DFT results

monoclinic Na6SiWO8 [P2, monoclinic], -0.5% biaxial strain in the (100) plane by DFT-PBEsol → E_strained − E_unstrained 0.259 meV per atom, mean in-plane normal stress in the tension-positive convention -0.700 GPa
zincblende SnC, +1.6% uniaxial strain along [110], other dimensions held by BLYP → E_strained − E_unstrained 2.915 meV per atom, axial stress under uniaxial loading (tensile positive) 3.181 GPa
Ni3Sn4 [C2/m], +0.5% biaxial strain in the (001) plane by SevenNet-0 (machine-learned potential) → E_strained − E_unstrained 0.260 meV per atom, mean in-plane normal stress in the tension-positive convention 0.460 GPa
tetragonal Ca4PBiO [I4mm, tetragonal], -0.5% biaxial strain in the (100) plane by optB88-vdW → E_strained − E_unstrained 0.423 meV per atom, mean in-plane normal stress in the tension-positive convention -0.567 GPa